At the r2SCAN+rVV10, Reuss's bound at 300 K level, rock-salt SnTe in Fm-3m shows a Reuss-averaged bulk modulus B_R at 300 K (r2SCAN+vdW) of 42.7 GPa. In experiments on it, the bulk modulus is 45.7 GPa (cubic, single crystal, 80 K, from single-crystal elastic constants).